Formula & Space group & Method & Remark & ΔHf [eV per atom] \\
\hline
TaTe₂ & Pnma & DFT-r2SCAN & doubtful: it includes the strain energy of another functional's geometry & -0.4 \\
Hf3N2O3 & Cmc21 & DFT-PBE & - & -2.6 \\
Zr₁₀AlGaSb₆ & P3̄1m & LAK & doubtful: it includes the strain energy of another functional's geometry & -0.7 \\
B₄NPAs₂ & R3m & PET-OMat-S (machine-learned potential) & - & 0.0 \\
Ag₂FeF₅ & I4₁/amd & PBE+U & - & -1.9 \\
ZnIn₂SnO₆ & P6̄m2 & MACE-MPA-0 (machine-learned potential) & - & -1.6 \\
AgGaZr₂O₆ & P4/mmm & DFT-PBEsol & - & -1.9 \\
Sr₂ZrTiO₆ & Pmna & DFT-PBE & - & -3.2 \\
YScTa₂O₈ & P2 & SevenNet-l3i5+D3(BJ) (machine-learned potential) & - & -3.3 \\
Ga₅Al₃P₄As₄ & Cm & DFT-r2SCAN & - & -0.6 \\
In₃GaAs₄ & P4̄3m & DFT-PBE & - & -0.3 \\
Pb₂SeCTe₅ & P3m1 & optB88-vdW & - & 0.4 \\